DFT results

Formula, Symmetry, Method, Remark, Result
CaTa2O6, P4/mmm, r2SCAN, doubtful, hole eff. mass (directional harmonic avg.) 1.492 m0
Eu2HfZrP4, P2/m, HSE06, not the ground state, ΔH_f -1.43 eV/atom
Ni2Mo3V3, "R32, No. 155", r2SCAN, doubtful, compression modulus 233 GPa
Mo5S6Se4, "Cm, No. 8", r2SCAN+D3(BJ), doubtful, electron effective mass 0.67 m0